DFT results

[r²SCAN+U] monoclinic Bi2NiRhO8 (space group P2/m, No. 10): net moment = 0.00 μB per atom